First-principles data

When Al2 B3 In1 N6 in P-6m2 is calculated with rVV10, the formation energy from the elements is 0.25 eV/atom. When Br6 Cs2 Sr1 Zn1 in I4/m is calculated with PBE+D3 (remark: doubtful: it includes the strain energy of another functional's geometry), the formation energy from the elements is -1.90 eV/atom. We ran PET-OMAD-S (machine-learned potential) on As1 Bi1 W1 in Pmn2_1 and found that its formation energy from the elements is 0.40 eV/atom. When InB3N4 in Imm2 is calculated with PBE+D3(BJ), the formation energy from the elements is -0.07 eV/atom. When Ni3 Pt1 Si2 in P-3m1 is calculated with SevenNet-0 (machine-learned potential), the formation energy from the elements is -0.56 eV/atom. We ran GGA-PBE on Co3 Fe1 Mn1 Pt3 in R-3m (remark: doubtful: it includes the strain energy of another functional's geometry) and found that its formation energy from the elements is -0.09 eV/atom. We ran rev-vdW-DF2 on Ag1 Zr2 in I4/mmm (remark: doubtful: it includes the strain energy of another functional's geometry) and found that its formation energy from the elements is -0.12 eV/atom. When O5 Ru1 W1 in Amm2 is calculated with PBE+rVV10L (remark: doubtful: it includes the strain energy of another functional's geometry), the formation energy from the elements is -1.60 eV/atom. When Al2 Ge2 S5 in P-3m1 is calculated with LDA, the formation energy from the elements is -0.83 eV/atom. When Al1 Cu1 in Pm-3m (started as P4/mmm) is calculated with SevenNet-0 (machine-learned potential), the formation energy from the elements is -0.19 eV/atom. In the lab, Al1 Cu1 (C2/m) shows a formation enthalpy of -0.206 eV/atom (298 K). When Ba1 Ca1 O6 Zr2 in Amm2 is calculated with GGA-PBEsol, the formation energy from the elements is -3.35 eV/atom. When Al1 As3 Sc2 in P-6m2 is calculated with SevenNet-l3i5 (machine-learned potential), the formation energy from the elements is -0.88 eV/atom. We ran GGA-PBEsol on an atomically thin sheet of molybdenum disulfide and found that its formation energy from the elements is -0.97 eV/atom. When Ba1 Hf2 O5 in C2/m is calculated with GGA-PBE, the formation energy from the elements is -3.44 eV/atom. When C1 O4 Si1 in C2 is calculated with SevenNet-0 (machine-learned potential), the formation energy from the elements is -1.86 eV/atom. We ran AM05 on C5 Ta2 Ti1 W2 in I4/mmm (remark: doubtful: it includes the strain energy of another functional's geometry) and found that its formation energy from the elements is -0.40 eV/atom.